When an aluminum substitutional on boron paired with antisite boron on the nitrogen sublattice (AlB–BN) in h-boron nitride (at the measured lattice, charge -1, spin 1/2, about Cs symmetry, nucleus: N with 2 B at 1.41 Å and 1 Al at 1.77 Å, 3.13 Å from the atom with the most spin, mean of 2 alike) is calculated with HSE06, the principal ¹⁴N hyperfine value (smallest in size) is 4.17 MHz, the principal ¹⁴N hyperfine value (middle in size) is 4.23 MHz, the principal ¹⁴N hyperfine value (largest in size) is 7.12 MHz and the core-polarization part of the isotropic ¹⁴N hyperfine coupling is -0.73 MHz.